Simulation summary

* Ge(001) with an overlayer of HfO2, added Cl atom (bonded to 1 Ge at 2.11 Å; 0.9 Å into the amorphous HfO2 from the interface) at a Ge dangling bond (backed by two Ge and one O) with added Cl (charge 0; 0.1 Å into the amorphous HfO2 from the interface) in a stack: HSE06 (remark: one small model of the interface) IAO atomic charge of chlorine in the electronic ground state -0.16 e